Q: What does DFT-PBE give for LiBiTe2 in R-3m, No. 166?
A: The CBM effective mass is 0.16 m0.

Q: What does PBE+D3 give for CdCl2 in R-3m, No. 166 (+1% biaxial strain in the (0001) plane)?
A: The E_strained − E_unstrained is 1.065 meV atom⁻¹ and the avg. in-plane stress (+ = tension) is 0.666 GPa.

Task: estimate the HSE06@PBE result for an isolated sheet of BiTeI.
Answer: calculated minimum vertical band gap 2.414 eV

Task: estimate the DFT (LDA) result for ScInSe3 in P3m1, No. 156.
Answer: mh* (harmonic average over directions) 0.852 m0